| crystal | symmetry | system | theory | remark | result |
|---|---|---|---|---|---|
| wurtzite GaN | P6_3mc | Ga-site Mg adjacent to Ga-site Al, charge 0, spin 1/2, about C1 symmetry, nucleus: Mg with 4 N at 2.04 to 2.05 Å, part of the defect, 2.05 Å from the atom with the most spin | DFT-HSE06 | may not be the lowest state of this charge; not fully relaxed; the cell is far too small for this state | quadrupole coupling eQVzz/h of ²⁵Mg -1.17 MHz; field-gradient asymmetry η 0.84; net spin on the atom (in its Voronoi cell) 0.000 electrons; net s spin on the atom (in its PAW sphere) -0.001 electrons; net d spin on the atom (in its PAW sphere) 0.001 electrons |
| RuO2 | P4_2/mnm | C interstitial defect, alternative low-energy C site with 3 O neighbours, off-lattice Ru relaxation, 1.12 Å from the closest ideal Ru position | DFT-r2SCAN | run without spin, though r2SCAN would give the crystal moments | vibrational energy ħω of C in the fixed host (lowest of three modes) 85 meV; vibrational energy ħω of C in the fixed host (middle of three modes) 145 meV; vibrational energy ħω of C in the fixed host (highest of three modes) 147 meV |
| the reaction CH3C(CH2)CH3* → CH3C(CH2)CH2* + H* on Al-terminated Ni2Al3(10-11) | - | - | harmonic transition-state theory on rev-vdW-DF2 | this method missed its lab check on barriers | log10 of the forward rate constant in s⁻¹ (200 °C) 1.7; log10 of the forward rate constant in s⁻¹ (300 °C) 3.7; log10 of the forward rate constant in s⁻¹ (400 °C) 5.1; log10 of the backward rate constant in s⁻¹ (300 °C, per site at unit coverages) 1.8; log10 of the reaction probability per collision from the gas (300 °C) -1.1 |
| monoclinic ZrO2 | P21/c | Si on Zr's site next to Y on Zr's site, charge -1, C1 symmetry, local vibrational mode: the highest of 3 | RPBE at r²SCAN's lattice | its lab check passed, but had no case like this | harmonic wavenumber 892 cm-1 |
| zincblende GaP | - | H interstitial defect adjacent to P-site O, charge +1, spin 1/2, about Cs symmetry, nucleus: H with 1 O at 0.99 Å, part of the defect, 2.19 Å from the atom with the most spin | r²SCAN on HSE06 geometries | this charge is never the stable one | isotropic ¹H hyperfine coupling a -12.1 MHz; axial ¹H hyperfine coupling b (A∥ = a + 2b) 24.0 MHz; net spin on the atom (in its Voronoi cell) 0.235 electrons |
| H-terminated Si(110) (apart from the reaction site) | - | band of the Si-H stretch of SiH bonded to three Si (4 modes per cell) at the reacting site after the step BCl3(g) → BCl2* + Cl* (at two bonded surface atoms (bare Si and bare Si)), supercell cross-section 1.3 nm² | rev-vdW-DF2 | the product may have lower forms | harmonic wavenumber (intensity-weighted mean) 2104 cm-1 |
| hexagonal La2O3 | - | H interstitial defect adjacent to La-site Y, charge 0, spin 1/2, about Cs symmetry, nucleus: La with 7 O at 2.36 to 2.76 Å, 4.81 Å from the atom with the most spin, mean of 2 alike | r²SCAN on HSE06 geometries | this charge is never the stable one; the isotropic part lacks core polarization | isotropic ¹³⁹La hyperfine coupling a 27.8 MHz; axial ¹³⁹La hyperfine coupling b (A∥ = a + 2b) 4.13 MHz |
| *CH2C(O)O + *O → *CHC(O)O + *OH on Pt(111) | - | - | harmonic transition-state theory on r²SCAN+rVV10//rev-vdW-DF2 | the same calculation in rev-vdW-DF2 missed its lab check on barriers | log10 of the forward rate constant in s⁻¹ (200 °C, per site at unit coverages) -2.3; log10 of the forward rate constant in s⁻¹ (300 °C, per site at unit coverages) 0.5; log10 of the forward rate constant in s⁻¹ (400 °C, per site at unit coverages) 2.4; log10 of the backward rate constant in s⁻¹ (300 °C, per site at unit coverages) 1.3 |
| reaction Mo(CH2CHCH2)Cp(CO)2* + O* → MoCp(CO)2* + CH2CH(CH2)O* on Mo(321) | - | - | harmonic transition-state theory on r²SCAN+rVV10//rev-vdW-DF2 | the same calculation in rev-vdW-DF2 missed its lab check on barriers; the path may rise further; the barrier may be far too high, as the path may not begin at the reactant's lowest pose; only an estimate, as no saddle converged | log10 of the backward rate constant in s⁻¹ (300 °C, per site at unit coverages) 0.6 |
| outdiffusion of atomic boron at the aluminum/cobalt-terminated CoAl(110) surface | - | initial state: most stable subsurface site down to 2.15 Å, final state: most stable surface site, 1.5 B atoms nm⁻² | r²SCAN+rVV10 + harmonic transition-state theory on rescaled rev-vdW-DF2 geometries and vibrations | not checked against measurements; the slab may have a lower magnetic state; run without spin, though it may be magnetic; a host atom moved far off its site | log10 of the rate constant in s⁻¹ (200 °C) -0.3; log10 of the rate constant in s⁻¹ (300 °C) 2.0; log10 of the rate constant in s⁻¹ (400 °C) 3.6 |
| a shorted capacitor of tetragonal (P4mm) PbTiO3 (001) between NbO2-ended SrNbO3(001) electrodes | - | 17 cation planes thick, ending in PbO, cubic perovskite SrNbO3 strained to fit the film, started as one domain | r²SCAN+rVV10 | not checked against measurements | lower principal strain of the electrode to fit the film (positive if tensile) -3.7 %; higher principal strain of the electrode to fit the film (positive if tensile) -3.7 % |
| amorphous Ga-Zn oxide (Ga:Zn = 1:1) | - | O atom (bonded to 1 Ga and 2 Zn at 1.84 to 1.94 Å), defect-free, quenched sample 8 | HSE06 on r²SCAN geometries | such values missed their lab check; a learned potential made the glass | quadrupole coupling C_Q of ¹⁷O 4.25 MHz |
| indium gallium oxide (amorphous, 1 In per 1 Ga) | - | In atom (bonded to 6 O; 3.84 Å from the defect) at an O vacancy holding one H (charge +1; as H on metal; the missing O was bonded to 3 In and 1 Ga; nearest metals Ga at 1.9 Å, In at 2.3 Å, In at 2.6 Å, In at 2.7 Å and Ga at 3.6 Å) | DFT-r2SCAN | not checked against measurements; a learned potential made the glass; without the cell's charged background, about 0.2 eV higher per unit of positive charge; with the core hole its sign may differ | initial-state In 1s binding-energy shift (relative to its element's mean in the defect-free film) -0.10 eV; initial-state In 1s binding-energy shift (relative to the same atom without the defect) 0.08 eV |
| α-cristobalite SiO2(101) with 4.9 single silanols per nm² | - | band of the Si-O stretch of OH bonded to Si (mixed with the torsion of OH bonded to Si; 2 modes per cell) at the reacting site after the step O-H* + Hf(NEtMe)4 → O-Hf(NEtMe)3* + HNEtMe, 1.6 nm² cell | r²SCAN+rVV10 | such values missed their lab check in r2SCAN+rVV10; the product may have lower forms | harmonic wavenumber of the band's lowest mode 975 cm-1; harmonic wavenumber of the band's highest mode 980 cm-1 |
| SiHCl3 adsorbed at the bare (10-10) facet of AlN | - | molecularly adsorbed at 1.08 per nm² | r²SCAN+rVV10 | partly dissociated, with a bond stretched by over 18%; at best metastable, as a reacted form is lower in r2SCAN+rVV10 | net Bader charge on the adsorbate -0.13 e; vacuum level shift on adsorption 0.49 eV |
| the reaction Si2Cl6* → SiCl2SiCl3* + Cl* on Si-terminated NbSi2(10-12) precovered with 13.7 Si per nm² | - | 1.53 nm² cell | harmonic transition-state theory on r²SCAN+rVV10//rev-vdW-DF2 | the same calculation in rev-vdW-DF2 missed its lab check on clean surfaces' barriers; the layer has a lower arrangement that the search missed; may be too fast, as any rise to the separated fragments isn't counted | log10 of the forward rate constant in s⁻¹ (200 °C) 9.0; log10 of the forward rate constant in s⁻¹ (300 °C) 9.5; log10 of the forward rate constant in s⁻¹ (400 °C) 9.9; log10 of the reaction probability per collision from the gas (300 °C) -2.6 |